Calculated properties

Calculations on 1T-NbTe2 in P-3m1 (at 2 GPa) with r2SCAN+D3(BJ) yield a DOS near E_F (about ±0.2 eV) of 0.616 states/eV per atom and a mean carrier speed at the Fermi energy of 4.691 10⁵ m/s.

Calculations on TaAu₅ in C2/m with r2SCAN+rVV10 yield a DOS near E_F (about ±0.2 eV) of 0.364 states/eV per atom.

With rVV10, we obtain for HfMoS3Te in P3m1 (-0.8% biaxial strain in the (0001) plane) a DOS near E_F (about ±0.2 eV) of 0.339 states/eV per atom, an E(ε) − E(0) of 1.704 meV atom⁻¹ and an avg. in-plane stress (+ = tension) of -1.569 GPa.

Calculations on CaZrCo2 in P4/mmm with r2SCAN yield a DOS near E_F (about ±0.2 eV) of 0.619 states/eV per atom, a mean carrier speed at the Fermi energy of 3.929 10⁵ m/s, a spin polarization ratio near the Fermi energy of -16.27 % and a maximum spin magnetic moment on a single atom of 1.197 Bohr magnetons.

Calculations on Ta3Cu2 in I4/mmm with PBEsol yield a DOS near E_F (about ±0.2 eV) of 0.568 states/eV per atom, a shear modulus (VRH average) of 72.26 GPa, a Hill-averaged Young's modulus of 193.2 GPa, an elastic tensor component C11 of 256.8 GPa, an elastic tensor component C12 of 183.1 GPa and an elastic tensor component C13 of 149.2 GPa.

Calculations on Ba3CuN2O in P4/mmm with LAK (remark: doubtful: a missing or small moment may come from starting with too little spin, or none) yield a DOS near E_F (about ±0.2 eV) of 0.503 states/eV per atom.

Calculations on Sc₂PBi in P6₃/mmc (P = 2 GPa) with WC yield a DOS near E_F (about ±0.2 eV) of 0.534 states/eV per atom.

With r2SCAN+rVV10, we obtain for La₂Ru₂Zn in Immm a DOS near E_F (about ±0.2 eV) of 0.566 states/eV per atom.

Calculations on RhTaO₄ in Cmmm with LDA yield a DOS near E_F (about ±0.2 eV) of 0.230 states/eV per atom.

With r2SCAN+D4, we obtain for distrontium cuprate in Immm (biaxial ε_∥ = -2%, (010) plane) a DOS near E_F (about ±0.2 eV) of 0.110 states/eV per atom.

With r2SCAN+rVV10, we obtain for NbNi6Cd in P4/mmm a DOS near E_F (about ±0.2 eV) of 0.822 states/eV per atom.

With r2SCAN, we obtain for Au₄AgIn in C2/m (uniaxial strain ε = +1.6% along [001]) a DOS near E_F (about ±0.2 eV) of 0.301 states/eV per atom, an E(ε) − E(0) of 0.702 meV atom⁻¹ and a uniaxial stress (+ tensile, − compressive) of 0.412 GPa.

Calculations on ScPt₂Ni in P4/mmm with LDA yield a DOS near E_F (about ±0.2 eV) of 0.855 states/eV per atom, a mean carrier speed at the Fermi energy of 2.941 10⁵ m/s, a spin polarization ratio near the Fermi energy of -8.98 % and a maximum spin magnetic moment on a single atom of 0.149 Bohr magnetons.

With TASK, we obtain for CdInBiSe in R3m a DOS near E_F (about ±0.2 eV) of 0.033 states/eV per atom.

Calculations on Ti₃Sn in Pmmn (same cell size and shape as Ti₃Al) with r2SCAN yield a DOS near E_F (about ±0.2 eV) of 0.951 states/eV per atom.

Calculations on B₃AlNSb₃ in R3m with HSE06 yield a DOS near E_F (about ±0.2 eV) of 0.231 states/eV per atom.

With HSE06, we obtain for La₂ZnNiSb₂ in P-6m2 a DOS near E_F (about ±0.2 eV) of 0.475 states/eV per atom.

Calculations on NbTa2Mo3 in Cmm2 with r2SCAN yield a DOS near E_F (about ±0.2 eV) of 0.725 states/eV per atom, a polarization-averaged intraband plasma energy of 6.955 eV and an orientationally averaged ρλ figure of merit of 7.106 10⁻¹⁶ Ω m².

Calculations on SrCaN₄ in C2 (+2% strain along the [010] axis, no transverse cell relaxation) with optB88-vdW yield a DOS near E_F (about ±0.2 eV) of 0.464 states/eV per atom.

With r2SCAN, we obtain for MAX-phase Zr₂InN ((11-20) in-plane biaxial strain of +2%, no out-of-plane cell relaxation) a DOS near E_F (about ±0.2 eV) of 0.425 states/eV per atom, an E(ε) − E(0) of 14.19 meV atom⁻¹ and an avg. in-plane stress (+ = tension) of 6.127 GPa.

Calculations on Zr₃S₄Te₂ in P-3m1 (P = 6 GPa) with vdW-DF-cx yield a DOS near E_F (about ±0.2 eV) of 0.268 states/eV per atom.

With PBEsol, we obtain for ScAu₄ in I4/m (uniaxial strain ε = +1.6% along [110]) a DOS near E_F (about ±0.2 eV) of 0.274 states/eV per atom, an E(ε) − E(0) of 1.535 meV atom⁻¹ and a uniaxial stress (+ tensile, − compressive) of 1.805 GPa.

Calculations on V₄Rh in C2/m with r2SCAN+rVV10 yield a DOS near E_F (about ±0.2 eV) of 0.776 states/eV per atom.

With HSE06, we obtain for Cu5Ga in Cmmm (+2% biaxial strain in the (001) plane, other dimensions held) a DOS near E_F (about ±0.2 eV) of 0.233 states/eV per atom, an E(ε) − E(0) of 7.836 meV atom⁻¹ and an avg. in-plane stress (+ = tension) of 4.657 GPa.

Calculations on dihafnium silicide in I4/mcm with HSE06 yield a DOS near E_F (about ±0.2 eV) of 0.261 states/eV per atom.

With mBEEF, we obtain for Sn₂PbSi in P-6m2 (uniaxial strain ε = -2% along [0001]) (remark: doubtful) a DOS near E_F (about ±0.2 eV) of 0.139 states/eV per atom.

With vdW-DF3-opt2, we obtain for ScZrRhCu in F-43m (+1.5% biaxial strain in the (001) plane) a DOS near E_F (about ±0.2 eV) of 0.765 states/eV per atom, a mean carrier speed at the Fermi energy of 3.820 10⁵ m/s, an E(ε) − E(0) of 2.963 meV atom⁻¹ and an avg. in-plane stress (+ = tension) of 2.042 GPa.

Calculations on B2 NiAl in Pm-3m (+2% uniaxial strain along [110], other dimensions held) with WC yield a DOS near E_F (about ±0.2 eV) of 0.423 states/eV per atom and a mean carrier speed at the Fermi energy of 6.923 10⁵ m/s.

With PBEsol, we obtain for Lu₂AlSi₂ in Immm a DOS near E_F (about ±0.2 eV) of 0.448 states/eV per atom.

Calculations on Cr3Si in Pm-3n (-1% biaxial strain in the (111) plane) with r2SCAN+rVV10 yield a DOS near E_F (about ±0.2 eV) of 0.635 states/eV per atom, an E(ε) − E(0) of 3.833 meV atom⁻¹ and an avg. in-plane stress (+ = tension) of -5.599 GPa.

With HSE06, we obtain for Zn₂NI in P6₃/mmc (P = 0.5 GPa) a DOS near E_F (about ±0.2 eV) of 0.052 states/eV per atom.

With HSE06, we obtain for Hf₂ZrN in Cmmm a DOS near E_F (about ±0.2 eV) of 0.312 states/eV per atom and a mean carrier speed at the Fermi energy of 5.144 10⁵ m/s.